Calculated properties

crystal, space group, method, result
N1 Pd2 Zr4, "Fd-3m, no. 227", r²SCAN, shear modulus 62 GPa; Young's modulus 165 GPa
Ba1 Ga2 Ge1 Pd1, "I4mm, no. 107", r²SCAN, magnetic moment 0.0 μB/atom
Ag2PtF6, R-3, HSE, calculated band gap 4.3 eV
Ca2VO4, I4/mmm, r2SCAN+U, formation energy -3.0 eV/atom
Co3 Mn1, "Fm-3m, no. 225", r²SCAN, density 8.36 g/cm³; energy above competing phases 18 meV/atom; cohesive energy 4.45 eV/atom; states at Fermi level 0.65 per eV per atom
I2 O4 Sr3 Te1, "Amm2, no. 38", "the study of doping limits (r2SCAN, against HSE06's band edges)", n-type doping limit below the conduction-band bottom 1.06 eV; p-type doping limit above the valence-band top 0.99 eV
(11-2) Hf5 N4 Y1 surface, "C2/m, no. 12", r²SCAN, surface energy 1.6 J/m2
Al1 Mo4, "I4/m, no. 87", r²SCAN, formation energy -0.1 eV/atom